DFT results

YIrO4 [P21/c, No. 14], (100) slab, terminated by O over Y, O and IrO | DFT-r2SCAN | moment within spheres of topmost atoms (Ir): 0.73 μB
CoNi2 [Immm, No. 71], (001) slab, terminated by Ni over Co | DFT-r2SCAN | moment within spheres of topmost atoms (Ni): 0.93 μB | moment within spheres of topmost atoms (Co): 2.02 μB
Ag2MnGeS4 [I-4, No. 82], (110) slab, terminated by a half-occupied layer of AgMn over S | DFT-r2SCAN | moment within spheres of topmost atoms (Mn): 4.15 μB
Ba3Ru2O7 [I4/mmm, No. 139], (001) slab, terminated by O over Ba | DFT-r2SCAN | moment within spheres of topmost atoms (Ru): 1.15 μB
Co3Cr4(PO4)6 [P-1, No. 2], (001) slab, terminated by O over Cr, O and P | r²SCAN+U | moment within spheres of topmost atoms (Cr): 2.30 μB | moment within spheres of topmost atoms (Co): 2.54 μB
BaNiF4 [Cmc21], (110) surface, ending in F over Ba | r²SCAN+U | moment within spheres of topmost atoms (Ni): 1.70 μB
Ir2MnGa [Fm-3m, No. 225], (111) slab, terminated by a half-occupied layer of Ga over Ir | DFT-r2SCAN | moment within spheres of topmost atoms (Mn): 3.62 μB
CrNbO4 [C2/m, No. 12], (110) slab, terminated by O over O and Cr | r²SCAN+U | moment within spheres of topmost atoms (Cr): 2.38 μB
SrFeF5 [P21/c], (001) surface, ending in F over F and F | r²SCAN+U | moment within spheres of topmost atoms (Fe): 4.02 μB
Gd5In3O [I4/mcm, No. 140], (102) slab, terminated by Gd over In | DFT-r2SCAN | moment within spheres of topmost atoms (Gd): 7.28 μB
thiospinel MnSc2S4, (111) slab, terminated by a half-occupied layer of Sc over Mn and 3 S | DFT-r2SCAN | moment within spheres of topmost atoms (Mn): 4.08 μB
full-Heusler Co2FeGa, (100) slab, terminated by a half-occupied layer of FeGa over 2 Co | DFT-r2SCAN | moment within spheres of topmost atoms (Fe): 3.11 μB | moment within spheres of topmost atoms (Co): 1.64 μB
CsNiI3 [P63/mmc, No. 194], (11-20) slab, terminated by a half-occupied layer of CsNiI over I | r²SCAN+U+rVV10 | moment within spheres of topmost atoms (Ni): 1.57 μB
Gd3CdAlS7 [P63, No. 173], (11-20) slab, terminated by Gd over GdS3, S, Gd and S | DFT-r2SCAN | moment within spheres of topmost atoms (Gd): 6.93 μB
CuMg4O5 [C2/m, No. 12], (60-1) slab, terminated by CuMg4O5 over CuMg4O5 | DFT-r2SCAN | moment within spheres of topmost atoms (Cu): 0.59 μB
RbVF4·2H2O [C2/c], (100) surface, ending in half a plane of Rb over H | r²SCAN+U | moment within spheres of topmost atoms (V): 1.51 μB
CaCrP2O7 [P-1, No. 2], (101) slab, terminated by 2 O over Cr | r²SCAN+U | moment within spheres of topmost atoms (Cr): 3.12 μB
CsMnI3 [P63/mmc, No. 194], (11-20) slab, terminated by a half-occupied layer of I over CsMnI | r²SCAN+U+rVV10 | moment within spheres of topmost atoms (Mn): 4.58 μB
SrV(PO4)2 [C2/m], (11-1) surface, ending in O over half a plane of Sr and PO | r²SCAN+U | moment within spheres of topmost atoms (V): 0.78 μB
Gd5Au2Sb [I4/mcm], (101) surface, ending in half a plane of Gd over Gd and Au | DFT-r2SCAN | moment within spheres of topmost atoms (Gd): 7.50 μB
VAu4 [I4/m], (110) surface, ending in Au over Au and V | DFT-r2SCAN | moment within spheres of topmost atoms (V): 2.36 μB
AgCuNi2F8 [Cmmm, No. 65], (001) slab, terminated by a half-occupied layer of AgF2 over Ni | DFT-r2SCAN | moment within spheres of topmost atoms (Ag): 0.13 μB | moment within spheres of topmost atoms (Ni): 1.54 μB | moment within spheres of topmost atoms (Cu): 0.93 μB
MnFeSi2 [P21], (100) surface, ending in FeSi over Si | DFT-r2SCAN | moment within spheres of topmost atoms (Fe): 2.42 μB | moment within spheres of topmost atoms (Mn): 2.43 μB
infinite-layer CaCuO2, (112) slab, terminated by a half-occupied layer of O over CaCu | DFT-r2SCAN | moment within spheres of topmost atoms (Cu): 0.39 μB